{"formula": "(11-20)-oriented Zn3SSeTe surface", "sg": "P3m1, no. 156", "case": "slab thickness = 8.2 Å", "xc": "DFT (PBE)", "electron affinity [eV]": 3.77}
{"formula": "NaLuO2 (sodium lutetium oxide)", "sg": "I4_1/amd, no. 141", "case": "(001) face, slab thickness = 7.5 Å", "xc": "DFT (PBE)", "electron affinity [eV]": 1.49}
{"formula": "In4GaP2As3", "sg": "Imm2", "case": "(100) surface, 6.4 Å film", "xc": "DFT (PBE)", "electron affinity [eV]": 4.51}
{"formula": "Mg2Ge3O8", "sg": "C2/m", "case": "(100) surface, 4.9 Å film", "xc": "r2SCAN meta-GGA", "electron affinity [eV]": 1.54}
{"formula": "PtSiSe2TeS", "sg": "Cm, no. 8", "case": "two-dimensional crystal, 1L", "xc": "rev-vdW-DF2", "remark": "doubtful", "electron affinity [eV]": 5.08}
{"formula": "BiSeCl", "sg": "Pnma", "case": "(001) surface, 15.0 Å film", "xc": "DFT (PBEsol)", "electron affinity [eV]": 4.32}
{"formula": "(11-20)-oriented HgZn4Se3Te2 surface", "sg": "R3m, no. 160", "case": "slab thickness = 4.2 Å", "xc": "r2SCAN meta-GGA", "electron affinity [eV]": 3.29}
{"formula": "(11-20)-oriented ordered In0.5Ga0.5Sb surface", "sg": "P3m1, no. 156", "case": "slab thickness = 6.7 Å", "xc": "DFT-LDA", "electron affinity [eV]": 4.50}